First-principles data

Task: estimate the GGA-PBEsol result for a neutral vacancy on the germanium sublattice in ordered Ge1.5Si1.5N4 (#174) (supercell size: 28 atoms) (remark: doubtful).
Answer: maximum spin magnetic moment on a single atom 0.318 Bohr magnetons